## (100)-oriented FeRuLaSi2 surface (I-4m2), 4.1 Å film
vdW-DF-cx results
remark: doubtful: it includes the strain energy of another functional's geometry
surface energy σ: 2.16 J m⁻²

## (110)-oriented Rh4TiZr3 surface (P4/mmm), 6.6 Å film
PET-OMAD-S (machine-learned potential) results
surface energy σ: 1.65 J m⁻²

## (010)-oriented AlGaNSb surface (Cc), 3.7 Å film
r2SCAN+SOC results
remark: doubtful: it includes the strain energy of another functional's geometry
surface energy σ: 0.26 J m⁻²

## PdAu2Sn2Sb2 (C2/m), (110) surface, 3.9 Å film
PET-OMat-S (machine-learned potential) results
surface energy σ: 0.54 J m⁻²